Relaxed structures from a DFT study of P on Se's site in free-standing monolayer WSe2 (2H) under 2% biaxial tension

They can include metastable forms and reference structures, such as a clean host or a free molecule. Learned potentials proposed many of the starting structures, and made any amorphous part.

A slab (PSe71W36, charge +2, net moment 1 μB), relaxed in r2SCAN+rVV10:
108
Lattice="20.191 0 0 -10.0955 17.4859 0 0 0 19" pbc="T T F"
Se -0.001 1.946 7.829
Se 3.384 1.929 7.877
Se 6.737 1.936 7.881
Se 10.095 1.945 7.878
Se 13.456 1.939 7.881
Se 16.809 1.927 7.877
Se -1.673 4.873 7.88
Se 1.675 4.87 7.883
Se 5.047 4.861 7.881
Se 8.418 4.857 7.88
Se 11.775 4.855 7.879
Se 15.142 4.862 7.881
Se -3.369 7.777 7.882
Se -0.001 7.79 7.879
Se 3.37 7.779 7.882
Se 6.729 7.769 7.88
Se 10.095 7.776 7.88
Se 13.464 7.771 7.879
Se -5.048 10.69 7.879
Se -1.678 10.69 7.879
Se 1.681 10.688 7.88
Se 5.046 10.69 7.88
Se 8.417 10.684 7.88
Se 11.775 10.682 7.88
Se -6.718 13.594 7.881
Se -3.363 13.595 7.879
Se 0 13.604 7.879
Se 3.365 13.597 7.879
Se 6.721 13.592 7.881
Se 10.095 13.605 7.882
Se -8.398 16.506 7.879
Se -5.036 16.511 7.879
Se -1.674 16.51 7.878
Se 1.676 16.509 7.879
Se 5.035 16.511 7.879
Se 8.401 16.51 7.881
W 0.005 0.014 9.517
W 10.097 0.005 9.524
W 1.688 2.902 9.516
W 5.058 2.916 9.519
W 8.412 2.913 9.523
W 11.778 2.91 9.523
W 15.139 2.916 9.519
W 18.5 2.91 9.514
W -3.358 5.83 9.52
W 3.357 5.835 9.521
W 6.734 5.824 9.523
W 10.098 5.835 9.523
W 13.455 5.827 9.523
W 0.002 5.859 9.527
W -1.69 8.749 9.525
W 1.689 8.746 9.525
W 8.407 8.741 9.524
W 11.783 8.738 9.524
W -5.048 8.753 9.524
W 5.052 8.753 9.524
W 6.734 11.65 9.524
W -3.36 11.653 9.524
W 0.002 11.666 9.525
W 3.359 11.656 9.525
W 10.097 11.666 9.523
W 13.457 11.652 9.524
W -8.398 14.562 9.52
W -5.039 14.573 9.524
W -1.686 14.569 9.524
W 1.685 14.566 9.524
W 5.044 14.573 9.524
W 8.397 14.567 9.521
W -6.72 17.475 9.523
W -3.352 17.478 9.524
W 3.352 17.481 9.524
W 6.717 17.472 9.524
P -0.002 1.951 10.896
Se 3.379 1.935 11.158
Se 6.736 1.937 11.165
Se 10.095 1.946 11.169
Se 13.458 1.94 11.165
Se 16.815 1.933 11.158
Se -1.675 4.864 11.158
Se 1.676 4.862 11.157
Se 5.046 4.859 11.163
Se 8.417 4.857 11.167
Se 11.775 4.855 11.167
Se 15.143 4.86 11.163
Se -3.369 7.775 11.166
Se -0.001 7.794 11.171
Se 3.371 7.778 11.167
Se 6.729 7.769 11.168
Se 10.095 7.775 11.167
Se 13.464 7.771 11.168
Se -5.048 10.69 11.17
Se -1.679 10.69 11.17
Se 1.68 10.689 11.17
Se 5.047 10.69 11.17
Se 8.418 10.685 11.168
Se 11.775 10.683 11.167
Se -6.72 13.594 11.167
Se -3.363 13.595 11.169
Se -0.001 13.604 11.169
Se 3.365 13.597 11.169
Se 6.722 13.593 11.167
Se 10.095 13.607 11.164
Se -8.405 16.508 11.158
Se -5.034 16.511 11.169
Se -1.674 16.511 11.169
Se 1.676 16.509 11.169
Se 5.032 16.51 11.17
Se 8.407 16.512 11.157

A slab (PSe71W36, charge +2, net moment 1 μB), relaxed in r2SCAN+rVV10:
108
Lattice="20.191 0 0 -10.0955 17.4859 0 0 0 19" pbc="T T F"
Se -0.001 1.945 7.829
Se 3.383 1.931 7.879
Se 6.739 1.936 7.881
Se 10.094 1.944 7.879
Se 13.457 1.941 7.882
Se 16.812 1.927 7.879
Se -1.674 4.875 7.88
Se 1.677 4.869 7.884
Se 5.045 4.859 7.883
Se 8.417 4.859 7.881
Se 11.777 4.855 7.88
Se 15.141 4.86 7.882
Se -3.367 7.776 7.883
Se -0.001 7.788 7.881
Se 3.37 7.78 7.883
Se 6.73 7.769 7.881
Se 10.094 7.774 7.881
Se 13.464 7.773 7.88
Se -5.049 10.689 7.88
Se -1.678 10.691 7.88
Se 1.683 10.688 7.881
Se 5.046 10.688 7.881
Se 8.417 10.686 7.881
Se 11.777 10.682 7.881
Se -6.718 13.595 7.881
Se -3.361 13.594 7.879
Se -0.001 13.602 7.88
Se 3.365 13.598 7.88
Se 6.723 13.592 7.882
Se 10.094 13.604 7.883
Se -8.396 16.505 7.879
Se -5.037 16.51 7.88
Se -1.674 16.512 7.879
Se 1.678 16.508 7.879
Se 5.034 16.509 7.88
Se 8.401 16.512 7.883
W 0.009 0.011 9.518
W 10.1 0.003 9.524
W 1.683 2.902 9.517
W 5.061 2.913 9.52
W 8.413 2.916 9.524
W 11.776 2.91 9.524
W 15.142 2.913 9.52
W 18.502 2.915 9.515
W -3.36 5.83 9.521
W 3.358 5.839 9.522
W 6.731 5.823 9.524
W 10.1 5.833 9.525
W 13.456 5.83 9.524
W 0.004 5.855 9.527
W 1.686 8.745 9.525
W 5.054 8.75 9.526
W 8.408 8.744 9.525
W 11.781 8.738 9.525
W -5.046 8.751 9.525
W -1.688 8.752 9.525
W 6.731 11.649 9.525
W -3.362 11.653 9.525
W 0.004 11.664 9.525
W 3.361 11.658 9.525
W 10.099 11.664 9.524
W 13.458 11.655 9.524
W -8.4 14.561 9.521
W -5.037 14.571 9.524
W -1.684 14.571 9.525
W 1.683 14.565 9.525
W 5.046 14.571 9.525
W 8.398 14.57 9.522
W -6.719 17.478 9.523
W -3.355 17.477 9.524
W 3.353 17.484 9.525
W 6.714 17.471 9.526
P -0.004 1.948 10.895
Se 3.378 1.936 11.159
Se 6.738 1.936 11.167
Se 10.094 1.944 11.17
Se 13.458 1.941 11.166
Se 16.819 1.933 11.159
Se -1.676 4.866 11.159
Se 1.678 4.862 11.158
Se 5.045 4.857 11.165
Se 8.417 4.858 11.168
Se 11.778 4.854 11.168
Se 15.142 4.859 11.163
Se -3.367 7.775 11.166
Se -0.002 7.792 11.171
Se 3.37 7.78 11.168
Se 6.73 7.768 11.169
Se 10.094 7.774 11.168
Se 13.464 7.772 11.169
Se -5.049 10.689 11.17
Se -1.679 10.692 11.17
Se 1.682 10.688 11.17
Se 5.046 10.688 11.171
Se 8.417 10.686 11.169
Se 11.777 10.682 11.168
Se -6.72 13.596 11.167
Se -3.36 13.594 11.17
Se -0.002 13.603 11.17
Se 3.364 13.598 11.17
Se 6.724 13.592 11.169
Se 10.095 13.605 11.165
Se -8.402 16.508 11.158
Se -5.035 16.509 11.169
Se -1.674 16.512 11.17
Se 1.678 16.509 11.17
Se 5.031 16.509 11.171
Se 8.407 16.514 11.158

A slab (PSe71W36, charge +1), relaxed in r2SCAN+rVV10:
108
Lattice="20.191 0 0 -10.0955 17.4859 0 0 0 19" pbc="T T F"
Se 0 1.943 7.832
Se 3.381 1.93 7.884
Se 6.741 1.938 7.882
Se 10.096 1.942 7.879
Se 13.451 1.939 7.882
Se 16.812 1.929 7.884
Se -1.678 4.876 7.884
Se 1.679 4.876 7.885
Se 5.048 4.857 7.884
Se 8.414 4.858 7.88
Se 11.777 4.858 7.88
Se 15.143 4.857 7.884
Se -3.366 7.782 7.882
Se 0 7.788 7.881
Se 3.367 7.783 7.882
Se 6.732 7.772 7.88
Se 10.096 7.771 7.88
Se 13.46 7.772 7.88
Se -5.047 10.686 7.879
Se -1.682 10.692 7.878
Se 1.683 10.692 7.879
Se 5.047 10.686 7.879
Se 8.414 10.685 7.88
Se 11.778 10.684 7.88
Se -6.721 13.593 7.882
Se -3.359 13.597 7.878
Se 0.001 13.6 7.878
Se 3.36 13.597 7.879
Se 6.722 13.593 7.882
Se 10.096 13.6 7.884
Se -8.394 16.508 7.885
Se -5.033 16.506 7.881
Se -1.677 16.511 7.878
Se 1.678 16.511 7.878
Se 5.034 16.506 7.881
Se 8.395 16.509 7.885
W 0.001 -0.001 9.521
W 10.096 -0.001 9.522
W -1.684 2.915 9.52
W 1.684 2.914 9.521
W 5.06 2.908 9.52
W 8.419 2.915 9.522
W 11.773 2.915 9.522
W 15.133 2.908 9.521
W -3.364 5.841 9.521
W 3.365 5.842 9.521
W 6.73 5.828 9.522
W 10.096 5.829 9.522
W 13.462 5.828 9.522
W 0 5.854 9.526
W -5.051 8.747 9.522
W 5.052 8.747 9.523
W 8.413 8.743 9.522
W 11.778 8.743 9.522
W -1.684 8.753 9.523
W 1.685 8.753 9.523
W -6.728 11.652 9.522
W -3.364 11.658 9.522
W 0 11.66 9.523
W 3.365 11.658 9.523
W 6.729 11.652 9.523
W 10.096 11.659 9.522
W -8.401 14.565 9.52
W -5.039 14.565 9.523
W -1.679 14.57 9.522
W 1.68 14.57 9.523
W 5.04 14.565 9.523
W 8.401 14.565 9.521
W -6.709 17.474 9.526
W -3.355 17.482 9.523
W 3.356 17.482 9.523
W 6.709 17.473 9.527
P 0 1.943 10.87
Se 3.381 1.934 11.156
Se 6.742 1.939 11.164
Se 10.096 1.942 11.167
Se 13.45 1.939 11.164
Se 16.812 1.934 11.156
Se -1.682 4.874 11.156
Se 1.682 4.874 11.156
Se 5.048 4.857 11.161
Se 8.414 4.858 11.165
Se 11.778 4.858 11.165
Se 15.143 4.857 11.161
Se -3.367 7.783 11.164
Se 0 7.794 11.168
Se 3.368 7.783 11.164
Se 6.732 7.772 11.165
Se 10.096 7.771 11.164
Se 13.46 7.772 11.165
Se -5.047 10.686 11.167
Se -1.682 10.693 11.167
Se 1.683 10.693 11.167
Se 5.048 10.686 11.167
Se 8.414 10.685 11.165
Se 11.778 10.685 11.165
Se -6.721 13.592 11.164
Se -3.358 13.596 11.167
Se 0 13.6 11.166
Se 3.359 13.596 11.167
Se 6.722 13.592 11.165
Se 10.096 13.6 11.161
Se -8.397 16.506 11.156
Se -5.028 16.503 11.168
Se -1.676 16.511 11.167
Se 1.676 16.511 11.167
Se 5.028 16.503 11.168
Se 8.398 16.506 11.156

A slab (PSe71W36, charge +1, net moment 2 μB), relaxed in r2SCAN+rVV10:
108
Lattice="20.191 0 0 -10.0955 17.4859 0 0 0 19" pbc="T T F"
Se 0.004 1.944 7.826
Se 3.377 1.928 7.876
Se 6.734 1.941 7.884
Se 10.099 1.944 7.886
Se 13.456 1.937 7.884
Se 16.812 1.932 7.874
Se -1.676 4.868 7.879
Se 1.675 4.875 7.877
Se 5.05 4.858 7.882
Se 8.414 4.854 7.885
Se 11.776 4.858 7.885
Se 15.148 4.857 7.884
Se -3.367 7.778 7.884
Se 0.003 7.786 7.88
Se 3.366 7.775 7.884
Se 6.729 7.772 7.885
Se 10.099 7.773 7.886
Se 13.462 7.769 7.885
Se -5.044 10.687 7.885
Se -1.682 10.686 7.886
Se 1.681 10.691 7.885
Se 5.05 10.687 7.885
Se 8.413 10.683 7.885
Se 11.777 10.687 7.885
Se -6.723 13.594 7.883
Se -3.363 13.599 7.885
Se 0.003 13.601 7.886
Se 3.362 13.595 7.885
Se 6.722 13.596 7.883
Se 10.099 13.603 7.883
Se -8.4 16.514 7.878
Se -5.034 16.509 7.88
Se -1.678 16.509 7.885
Se 1.677 16.513 7.885
Se 5.041 16.509 7.882
Se 8.397 16.506 7.874
W -0.006 0.012 9.509
W 10.093 0.001 9.53
W -1.675 2.901 9.511
W 1.678 2.913 9.511
W 5.048 2.913 9.522
W 8.414 2.91 9.529
W 11.781 2.915 9.529
W 15.139 2.91 9.522
W -3.359 5.835 9.523
W -0.001 5.848 9.524
W 3.363 5.828 9.522
W 6.731 5.828 9.527
W 10.093 5.83 9.529
W 13.463 5.824 9.527
W -5.049 8.746 9.529
W -1.682 8.743 9.528
W 1.685 8.749 9.528
W 5.046 8.746 9.529
W 8.413 8.74 9.529
W 11.782 8.745 9.529
W -6.728 11.654 9.529
W -3.362 11.658 9.53
W -0.002 11.661 9.53
W 3.365 11.654 9.53
W 6.733 11.657 9.529
W 10.093 11.661 9.527
W -8.402 14.574 9.522
W -5.046 14.571 9.528
W -1.68 14.568 9.53
W 1.685 14.572 9.53
W 5.041 14.569 9.528
W 8.407 14.568 9.521
W -6.715 17.475 9.523
W -3.358 17.484 9.528
W 3.361 17.48 9.528
W 6.724 17.481 9.522
P 0.005 1.946 10.927
Se 3.363 1.935 11.159
Se 6.729 1.942 11.17
Se 10.098 1.945 11.173
Se 13.461 1.938 11.171
Se 16.827 1.938 11.161
Se -1.675 4.852 11.158
Se 1.674 4.86 11.16
Se 5.046 4.856 11.167
Se 8.412 4.854 11.172
Se 11.778 4.858 11.172
Se 15.151 4.855 11.166
Se -3.366 7.774 11.172
Se 0.003 7.782 11.174
Se 3.365 7.77 11.17
Se 6.728 7.771 11.172
Se 10.098 7.773 11.172
Se 13.462 7.767 11.172
Se -5.045 10.687 11.174
Se -1.682 10.685 11.174
Se 1.681 10.689 11.174
Se 5.051 10.687 11.174
Se 8.414 10.684 11.172
Se 11.775 10.689 11.171
Se -6.727 13.598 11.171
Se -3.365 13.6 11.174
Se 0.003 13.602 11.174
Se 3.364 13.596 11.174
Se 6.727 13.601 11.171
Se 10.098 13.608 11.165
Se -8.413 16.524 11.157
Se -5.037 16.511 11.173
Se -1.68 16.511 11.174
Se 1.679 16.514 11.174
Se 5.045 16.512 11.171
Se 8.411 16.517 11.16

A slab (PSe71W36, net moment 1 μB), relaxed in r2SCAN+rVV10:
108
Lattice="20.191 0 0 -10.0955 17.4859 0 0 0 19" pbc="T T F"
Se 0 1.942 7.826
Se 3.377 1.931 7.877
Se 6.737 1.939 7.885
Se 10.096 1.942 7.887
Se 13.456 1.939 7.886
Se 16.815 1.93 7.879
Se -1.677 4.873 7.878
Se 1.677 4.874 7.878
Se 5.046 4.856 7.884
Se 8.413 4.857 7.887
Se 11.779 4.856 7.887
Se 15.145 4.856 7.885
Se -3.364 7.777 7.885
Se 0.001 7.785 7.882
Se 3.366 7.778 7.886
Se 6.731 7.772 7.887
Se 10.096 7.771 7.887
Se 13.461 7.771 7.887
Se -5.046 10.686 7.887
Se -1.682 10.689 7.887
Se 1.683 10.69 7.887
Se 5.048 10.686 7.887
Se 8.413 10.686 7.887
Se 11.778 10.686 7.886
Se -6.724 13.596 7.885
Se -3.361 13.598 7.886
Se 0.001 13.6 7.888
Se 3.362 13.598 7.888
Se 6.725 13.596 7.886
Se 10.096 13.602 7.884
Se -8.397 16.511 7.878
Se -5.036 16.508 7.881
Se -1.679 16.512 7.887
Se 1.679 16.512 7.887
Se 5.037 16.507 7.883
Se 8.396 16.51 7.879
W 0 0.009 9.509
W 10.095 -0.001 9.53
W -1.674 2.909 9.51
W 1.674 2.91 9.51
W 5.051 2.91 9.521
W 8.414 2.913 9.529
W 11.777 2.913 9.529
W 15.141 2.909 9.523
W -3.362 5.833 9.522
W 0 5.845 9.523
W 3.363 5.833 9.522
W 6.728 5.827 9.527
W 10.096 5.828 9.529
W 13.463 5.827 9.527
W -5.047 8.744 9.528
W -1.682 8.748 9.528
W 1.683 8.748 9.528
W 5.049 8.744 9.529
W 8.414 8.743 9.529
W 11.779 8.743 9.528
W -6.728 11.656 9.528
W -3.364 11.657 9.53
W 0.001 11.658 9.531
W 3.365 11.657 9.531
W 6.73 11.656 9.529
W 10.096 11.659 9.527
W -8.407 14.571 9.521
W -5.042 14.569 9.527
W -1.681 14.57 9.53
W 1.682 14.57 9.531
W 5.044 14.568 9.529
W 8.408 14.571 9.522
W -6.716 17.478 9.522
W -3.361 17.483 9.528
W 3.361 17.482 9.529
W 6.717 17.477 9.524
P 0 1.942 10.924
Se 3.362 1.938 11.157
Se 6.731 1.941 11.168
Se 10.096 1.943 11.172
Se 13.461 1.941 11.17
Se 16.831 1.937 11.158
Se -1.675 4.856 11.158
Se 1.676 4.857 11.157
Se 5.042 4.854 11.165
Se 8.412 4.857 11.17
Se 11.78 4.857 11.17
Se 15.149 4.854 11.165
Se -3.363 7.772 11.169
Se 0 7.78 11.171
Se 3.365 7.773 11.169
Se 6.73 7.77 11.17
Se 10.096 7.771 11.171
Se 13.462 7.77 11.17
Se -5.047 10.685 11.171
Se -1.682 10.687 11.172
Se 1.683 10.688 11.173
Se 5.049 10.685 11.173
Se 8.414 10.687 11.171
Se 11.778 10.687 11.17
Se -6.728 13.6 11.168
Se -3.363 13.599 11.172
Se 0 13.6 11.173
Se 3.364 13.599 11.174
Se 6.729 13.6 11.17
Se 10.096 13.606 11.165
Se -8.409 16.521 11.156
Se -5.041 16.51 11.17
Se -1.681 16.513 11.172
Se 1.68 16.513 11.173
Se 5.041 16.509 11.172
Se 8.41 16.52 11.157

A slab (PSe71W36, charge +1), relaxed in HSE06:
108
Lattice="20.1177 0 0 -10.0589 17.4225 0 0 0 19" pbc="T T F"
Se 0 1.936 7.843
Se 3.378 1.922 7.875
Se 6.72 1.931 7.875
Se 10.059 1.935 7.874
Se 13.398 1.932 7.875
Se 16.74 1.921 7.875
Se 5.03 4.84 7.879
Se 8.384 4.841 7.874
Se 11.734 4.841 7.874
Se 15.087 4.84 7.88
Se -1.676 4.868 7.875
Se 1.676 4.868 7.875
Se 6.708 7.744 7.874
Se 10.059 7.743 7.874
Se 13.41 7.744 7.874
Se -3.356 7.758 7.875
Se 0 7.763 7.877
Se 3.356 7.758 7.874
Se -5.029 10.648 7.874
Se 5.029 10.648 7.874
Se 8.383 10.645 7.874
Se 11.735 10.645 7.874
Se -1.677 10.654 7.874
Se 1.677 10.654 7.874
Se -6.695 13.541 7.875
Se -3.347 13.547 7.874
Se 3.347 13.547 7.874
Se 6.695 13.541 7.875
Se 0 13.551 7.875
Se 10.059 13.55 7.88
Se -8.358 16.44 7.876
Se -5.013 16.445 7.877
Se 5.013 16.445 7.877
Se 8.358 16.441 7.876
Se -1.67 16.451 7.874
Se 1.67 16.451 7.874
W 10.059 -0.001 9.516
W 1.707 2.922 9.512
W 5.046 2.895 9.513
W 8.388 2.905 9.515
W 11.73 2.905 9.515
W 15.072 2.895 9.513
W 18.41 2.922 9.512
W -3.353 5.826 9.513
W 0 5.832 9.518
W 3.353 5.826 9.513
W 6.707 5.808 9.514
W 10.059 5.808 9.514
W 13.411 5.808 9.514
W -5.033 8.715 9.515
W -1.68 8.723 9.516
W 1.68 8.723 9.516
W 5.033 8.715 9.514
W 8.383 8.711 9.514
W 11.735 8.711 9.514
W -6.704 11.61 9.515
W -3.352 11.615 9.516
W 0 11.618 9.516
W 3.352 11.615 9.515
W 6.705 11.61 9.515
W 10.059 11.614 9.514
W -8.366 14.509 9.513
W -5.021 14.51 9.516
W -1.674 14.517 9.516
W 1.674 14.517 9.516
W 5.021 14.51 9.516
W 8.366 14.509 9.513
W -6.685 17.41 9.519
W -3.341 17.42 9.516
W 3.341 17.42 9.516
W 6.685 17.41 9.519
W 10.059 17.387 9.513
P 0 1.936 10.767
Se 3.382 1.924 11.149
Se 16.736 1.923 11.149
Se -1.68 4.871 11.149
Se 1.68 4.871 11.149
Se -8.357 16.436 11.149
Se 8.357 16.436 11.149
Se 6.722 1.932 11.156
Se 10.059 1.936 11.156
Se 13.396 1.932 11.156
Se 5.032 4.841 11.15
Se 8.384 4.842 11.154
Se 11.734 4.841 11.154
Se 15.086 4.841 11.151
Se 6.708 7.744 11.154
Se 10.059 7.743 11.153
Se 13.41 7.744 11.154
Se -3.357 7.759 11.156
Se 0 7.769 11.157
Se 3.357 7.759 11.156
Se -5.03 10.647 11.156
Se 5.03 10.647 11.156
Se 8.383 10.645 11.154
Se 11.735 10.645 11.154
Se -1.677 10.655 11.157
Se 1.677 10.655 11.157
Se -6.694 13.539 11.156
Se -3.346 13.547 11.157
Se 3.347 13.547 11.157
Se 6.694 13.539 11.156
Se 10.059 13.548 11.151
Se 0 13.551 11.156
Se -5.008 16.442 11.157
Se 5.007 16.442 11.157
Se -1.67 16.451 11.157
Se 1.67 16.451 11.157

A slab (PSe71W36, net moment 1 μB), relaxed in HSE06:
108
Lattice="20.1177 0 0 -10.0589 17.4225 0 0 0 19" pbc="T T F"
Se 0 1.936 7.836
Se 3.367 1.924 7.874
Se 6.712 1.933 7.884
Se 10.059 1.935 7.885
Se 13.406 1.933 7.883
Se 16.75 1.923 7.873
Se 5.028 4.839 7.883
Se 8.383 4.839 7.885
Se 11.735 4.839 7.885
Se 15.09 4.839 7.883
Se -1.673 4.859 7.873
Se 1.673 4.859 7.874
Se -3.353 7.749 7.883
Se 6.706 7.743 7.885
Se 10.059 7.743 7.885
Se 13.412 7.743 7.885
Se 0 7.756 7.881
Se 3.354 7.75 7.883
Se -5.029 10.647 7.885
Se 5.029 10.647 7.884
Se 8.383 10.647 7.885
Se 11.736 10.647 7.885
Se -1.676 10.651 7.884
Se 1.677 10.651 7.884
Se -6.7 13.547 7.884
Se -3.35 13.549 7.884
Se 3.35 13.549 7.883
Se 6.701 13.547 7.883
Se 0 13.551 7.885
Se 10.059 13.552 7.883
Se -8.365 16.448 7.874
Se -5.019 16.448 7.882
Se 5.019 16.448 7.881
Se 8.364 16.448 7.874
Se -1.674 16.453 7.885
Se 1.673 16.453 7.884
W 10.059 -0.001 9.524
W 1.68 2.907 9.504
W 5.033 2.899 9.518
W 8.384 2.903 9.524
W 11.734 2.903 9.523
W 15.085 2.898 9.517
W 18.437 2.906 9.503
W -3.35 5.813 9.517
W 0 5.821 9.517
W 3.35 5.813 9.517
W 6.705 5.807 9.522
W 10.059 5.807 9.524
W 13.413 5.806 9.522
W -5.029 8.712 9.523
W -1.677 8.716 9.522
W 1.677 8.717 9.522
W 5.03 8.713 9.523
W 8.383 8.711 9.523
W 11.736 8.711 9.524
W -6.705 11.614 9.524
W -3.352 11.615 9.524
W 0 11.616 9.524
W 3.353 11.615 9.523
W 6.705 11.614 9.523
W 10.059 11.616 9.522
W -8.376 14.518 9.518
W -5.025 14.516 9.523
W -1.675 14.518 9.524
W 1.675 14.518 9.524
W 5.025 14.515 9.522
W 8.376 14.518 9.517
W -6.694 17.416 9.518
W -3.348 17.42 9.523
W 3.348 17.42 9.522
W 6.694 17.415 9.517
W 10.058 17.418 9.503
P 0 1.936 10.896
Se 3.352 1.93 11.151
Se 6.707 1.934 11.161
Se 10.059 1.935 11.163
Se 13.411 1.934 11.16
Se 16.767 1.929 11.15
Se -1.67 4.841 11.151
Se 1.67 4.842 11.151
Se 5.025 4.837 11.157
Se 8.381 4.84 11.162
Se 11.737 4.839 11.161
Se 15.093 4.837 11.156
Se -3.351 7.745 11.16
Se 3.352 7.746 11.16
Se 6.705 7.742 11.161
Se 10.059 7.743 11.162
Se 13.413 7.742 11.161
Se 0 7.751 11.161
Se -5.029 10.647 11.163
Se -1.676 10.649 11.163
Se 1.677 10.649 11.163
Se 5.03 10.647 11.163
Se 8.383 10.648 11.161
Se 11.735 10.648 11.162
Se -3.351 13.55 11.164
Se 3.351 13.55 11.163
Se -6.704 13.551 11.161
Se 0 13.551 11.163
Se 6.704 13.55 11.16
Se 10.059 13.556 11.157
Se -8.378 16.459 11.151
Se -5.023 16.451 11.161
Se -1.675 16.453 11.164
Se 1.675 16.453 11.163
Se 5.022 16.45 11.161
Se 8.377 16.459 11.151

A slab (PSe71W36, charge -1), relaxed in r2SCAN+rVV10:
108
Lattice="20.191 0 0 -10.0955 17.4859 0 0 0 19" pbc="T T F"
Se 0.001 1.942 7.81
Se 3.368 1.935 7.88
Se 6.732 1.939 7.896
Se 10.096 1.94 7.903
Se 13.459 1.938 7.897
Se 16.823 1.934 7.881
Se -1.676 4.863 7.88
Se 1.677 4.863 7.881
Se 5.047 4.857 7.891
Se 8.413 4.855 7.902
Se 11.779 4.855 7.902
Se 15.144 4.856 7.892
Se -3.362 7.774 7.897
Se 0.001 7.779 7.892
Se 3.363 7.774 7.897
Se 6.729 7.772 7.902
Se 10.096 7.771 7.903
Se 13.463 7.772 7.902
Se -5.045 10.686 7.902
Se -1.681 10.688 7.903
Se 1.683 10.689 7.904
Se 5.046 10.687 7.903
Se 8.411 10.687 7.902
Se 11.78 10.687 7.902
Se -6.726 13.6 7.896
Se -3.361 13.599 7.903
Se 0.001 13.599 7.905
Se 3.363 13.599 7.904
Se 6.727 13.6 7.898
Se 10.096 13.601 7.891
Se -8.404 16.517 7.88
Se -5.04 16.51 7.89
Se -1.68 16.511 7.903
Se 1.68 16.511 7.904
Se 5.041 16.51 7.893
Se 8.405 16.516 7.881
W 0.001 0.048 9.503
W 10.095 -0.001 9.546
W -1.641 2.889 9.504
W 1.641 2.89 9.504
W 5.043 2.913 9.528
W 8.412 2.911 9.542
W 11.78 2.911 9.543
W 15.148 2.912 9.529
W -3.361 5.824 9.528
W 0 5.833 9.524
W 3.362 5.824 9.528
W 6.727 5.826 9.539
W 10.096 5.827 9.543
W 13.465 5.826 9.539
W -5.043 8.742 9.542
W -1.679 8.742 9.54
W 1.68 8.743 9.54
W 5.045 8.743 9.543
W 8.413 8.743 9.544
W 11.779 8.743 9.543
W -6.727 11.66 9.542
W -3.364 11.657 9.545
W 0 11.658 9.547
W 3.365 11.657 9.546
W 6.729 11.66 9.543
W 10.095 11.662 9.539
W -8.413 14.577 9.528
W -5.045 14.574 9.539
W -1.681 14.57 9.546
W 1.682 14.57 9.547
W 5.046 14.573 9.541
W 8.415 14.576 9.529
W -6.725 17.484 9.523
W -3.366 17.483 9.539
W 3.366 17.482 9.541
W 6.726 17.483 9.525
P 0 1.942 11.057
Se 3.332 1.946 11.157
Se 6.718 1.942 11.178
Se 10.096 1.943 11.185
Se 13.473 1.942 11.179
Se 16.861 1.946 11.158
Se -1.668 4.825 11.158
Se 1.668 4.826 11.158
Se 15.155 4.85 11.173
Se 5.037 4.85 11.173
Se 8.409 4.855 11.182
Se 11.782 4.855 11.183
Se -3.358 7.76 11.179
Se 0 7.762 11.179
Se 3.36 7.76 11.179
Se 6.728 7.769 11.182
Se 10.096 7.771 11.185
Se 13.465 7.769 11.182
Se -5.047 10.685 11.185
Se -1.682 10.682 11.186
Se 1.683 10.682 11.186
Se 5.048 10.685 11.186
Se 8.414 10.69 11.183
Se 11.778 10.69 11.182
Se -6.735 13.611 11.178
Se -3.367 13.601 11.185
Se 0 13.599 11.19
Se 3.368 13.601 11.187
Se 6.737 13.61 11.179
Se 10.097 13.614 11.173
Se -8.431 16.543 11.157
Se -5.056 16.519 11.178
Se -1.686 16.515 11.186
Se 1.685 16.515 11.187
Se 5.056 16.518 11.179
Se 8.434 16.543 11.158
